Calculated properties

formula & space group & system & theory & remark & result \\
\hline
AlB2-type Ga$_{2}$Ba & - & geometry optimized at the r²SCAN level & r2SCAN with spin–orbit coupling + Boltzmann transport with a constant mean free path & not checked against measurements & transverse orbital magnetoresistance Δρ/ρ (averaged over three axes, with field times mean free path at 100 T nm) 1.0 %; transverse orbital magnetoresistance Δρ/ρ (averaged over three axes, with field times mean free path at 1000 T nm) 27 %; longitudinal orbital magnetoresistance Δρ/ρ (averaged over three axes, with field times mean free path at 100 T nm) 0.20 %; longitudinal orbital magnetoresistance Δρ/ρ (averaged over three axes, with field times mean free path at 1000 T nm) 7.4 % \\
bromine–silver neutral-atom pair in isolation & - & lowest state found, φ defined by V(r) = (Z_1Z_2e²/4πε_0r)φ(r) & scalar-relativistic r2SCAN & not checked against measurements & screening function (0.7 Å apart) 0.0236; screening function (0.8 Å apart) 0.0166; screening function (0.9 Å apart) 0.0114; screening function (1 Å apart) 0.00773; screening function (1.1 Å apart) 0.00525; screening function (1.2 Å apart) 0.00358 \\
orthorhombic Pd$_{2}$Ta & Immm, No. 71 & - & PBEsol + Boltzmann transport & the same calculation in r2SCAN missed its lab check & phonon-limited resistivity at 673 K (along a) 25.2 μΩ cm; phonon-limited resistivity at 673 K (along b) 24.8 μΩ cm; phonon-limited resistivity at 673 K (along c) 62.6 μΩ cm; phonon-limited resistivity at 673 K (averaged over directions) 31.3 μΩ cm \\
hydroxylated MgO(111) surface (13.1 bridging OH per nm²) after adsorption of 6.6 HF per nm² & - & removal of one surface atom as H2O(g), surface unit cell of 0.92 nm² & RPBE//r2SCAN+rVV10 & not checked against measurements; a rebuilt layer, which a real surface needn't reach; an upper bound & removal energy (at the easiest site found, with any ligands taken from the surface) 0.37 eV \\